Calculated properties

compound	case	method	remark	result
bond scission of adsorbed CCCCHO that gives CCCCO* and H* on molybdenum (110)	-	harmonic transition-state theory on rev-vdW-DF2	this method missed its lab check on barriers	log10 of the forward rate constant in s⁻¹ at 200 °C 1.9; log10 of the forward rate constant in s⁻¹ at 300 °C 4.0; log10 of the forward rate constant in s⁻¹ at 400 °C 5.4; base-10 logarithm of the per-site reverse rate constant in s⁻¹ at 300 °C and unit coverages 5.2
splitting of chemisorbed Rh(CH2CHCCH2) into a rhodium adatom and adsorbed CH2CHCCH2 on Rh(211)	-	harmonic transition-state theory on RPBE//rev-vdW-DF2	-	log10 of the forward rate constant in s⁻¹ at 200 °C 5.5; log10 of the forward rate constant in s⁻¹ at 300 °C 6.7; log10 of the forward rate constant in s⁻¹ at 400 °C 7.6; base-10 logarithm of the per-site reverse rate constant in s⁻¹ at 300 °C and unit coverages 12.1
bond scission of adsorbed CF2C(O)CHC(CF3)O that gives CF3C(O)CHC(CF)O* and F* on ruthenium (0001)	-	harmonic transition-state theory on rev-vdW-DF2	this method missed its lab check on barriers	log10 of the forward rate constant in s⁻¹ at 200 °C 8.6; log10 of the forward rate constant in s⁻¹ at 300 °C 9.3; log10 of the forward rate constant in s⁻¹ at 400 °C 9.8; base-10 logarithm of the per-site reverse rate constant in s⁻¹ at 300 °C and unit coverages 4.3
the reaction AlH(Me-amd)* → AlH* + Me-amd* on Ir(111)	Me-amd: N,N'-dimethylacetamidinate	harmonic transition-state theory on optB88-vdW//rev-vdW-DF2	the same calculation in rev-vdW-DF2 missed its lab check on barriers; a bond is so stretched that an adsorbate may be little more than its pieces	log10 of the forward rate constant in s⁻¹ at 200 °C 2.6; log10 of the forward rate constant in s⁻¹ at 300 °C 3.9; log10 of the forward rate constant in s⁻¹ at 400 °C 4.8